* hexagonal InPS₂ (P-6m2): GGA-PBEsol density 4.457 g/cm³, mean distance to the nearest neighbour 2.509 Å, lattice constant a 3.243 Å, lattice constant c 8.588 Å, mean distance from the P site to its 6 nearest neighbours 2.429 Å